hybrid DFT (HSE06) predicts that a (10-10)-oriented Ge1 Zr2 surface (space group No. 189) (film 12.8 angstroms in thickness) has a calculated band gap of 0.00 eV.
DFT (r2SCAN) gives Ni2 Si1 (space group No. 189) a density of states within about 0.2 eV of the Fermi level of 0.337 states/eV per atom.
BEEF-vdW gives the (100) surface of Ga2AsSb (space group P21) (11.4 Å film) (remark: doubtful: it includes the strain energy of another functional's geometry) a surface energy of 0.29 J/m2.
DFT (r2SCAN) gives a neutral Ba vacancy defect in As2 Ba1 Mg2 O8 (space group No. 148) (52-atom supercell) a mean outward shift of the defect site's first shell of neighbours of 0.112 Å and a largest shift of a host atom of 0.189 Å.
hybrid DFT (HSE06) predicts that Al6 In1 N8 Sc1 (space group No. 12) (remark: doubtful: it includes the strain energy of another functional's geometry) has a formation energy of -1.18 eV/atom.
TASK predicts that Ni3Ge2 (space group R-3m) has a density of states within about 0.2 eV of the Fermi level of 0.533 states/eV per atom.
MS-PBEl predicts that a (010) surface slab of Au3 In2 Sn1 (~8 Å thick, indexed on the ordered crystal's axes) (remark: doubtful) has a density of states within about 0.2 eV of the Fermi level of 0.395 states/eV per atom.
DFT (PBEsol) gives a neutral As-on-N antisite defect (next to 3 Ga and 1 In) in As2 Ga3 In1 N2 (space group No. 6) (32-atom supercell) a density of states within about 0.4 eV of the Fermi level of 0.091 states/eV per atom.
HISS predicts that Ga replacing In (6-fold site) in In3 S4 (space group No. 141) (1 out of 12) has a density of states within about 0.4 eV of the Fermi level of 0.268 states/eV per atom.
hybrid DFT (HSE06) predicts that a (100)-oriented Ca1 Cl3 Rb1 surface (space group No. 127) (film 3.7 angstroms in thickness) has a mean distance to the nearest neighbour of 2.761 Å, a distance between the film's outermost nuclei of 2.351 Å and a shortest distance between two atoms of 2.586 Å.
N12 gives Cu5 Ge1 Pt4 (space group No. 2) a density of states within about 0.2 eV of the Fermi level of 0.305 states/eV per atom.
SCAN+rVV10 gives a (110) film of K2CuO2 (about 11 Å thick (on the ordered crystal's own axes), with Hg for the outermost Cu) a largest spin moment on one atom of 0.387 μB.
r2SCAN+D3(BJ)-ATM predicts that a neutral Au vacancy defect in Al1 Au1 Hf1 (space group No. 216) (supercell size: 48 atoms, reference: pure elements) has a formation energy of 3.79 eV.
HISS predicts that the (010) surface of Ba2ThAg2Se5 (space group C2/m) (6.5 Å film) has an electron affinity of 3.03 eV.
DFT (PBEsol) predicts that Au2 Ba4 Cu1 (space group No. 12) has a bulk modulus of 22 GPa.
PET-OMat-S (machine-learned potential) gives Ni1 Pd2 Te6 (space group No. 162) (remark: without LO-TO splitting) a highest zone-center phonon frequency of 202 cm-1.
PET-OMat-S (machine-learned potential) gives Mg replacing In (site 2 of 2) in In1 Pd1 (space group No. 191) (1 out of 18) a substitution energy of -0.15 eV.
MS-PBEl gives Au replacing Ru (site 1 of 2) in Hf5 Ru3 (space group No. 123) (1 out of 12) (remark: doubtful: it includes the strain energy of another functional's geometry) a substitution energy of 0.47 eV.
r2SCAN+D3(BJ)-ATM gives Ir substituting for Pd in PdF4 (space group I41md) (1 in 8) a substitution energy of -1.25 eV.
DFT (r2SCAN) gives the (110) surface of MgZnTe2 (space group I-42d) (20.0 Å film) an ionization energy of 5.75 eV.
r2SCAN+rVV10 gives In replacing Pd (next to 4 Pd, 3 Zn and 4 Zr) in Al1 Pd4 Zn1 Zr2 (space group No. 164) (1 out of 16) a substitution energy of 0.92 eV.
DFT (r2SCAN) predicts that O12 Sc6 Te1 (space group No. 148) has a calculated band gap of 4.31 eV.
DFT (r2SCAN) gives At7 I1 Pb4 (space group No. 8) (remark: doubtful: it includes the strain energy of another functional's geometry) a formation energy of -0.90 eV/atom.
r2SCAN+D3(BJ) gives Ba2SI2 (space group C2/m) a hole mass (harmonic mean over directions) of 0.846 m_e.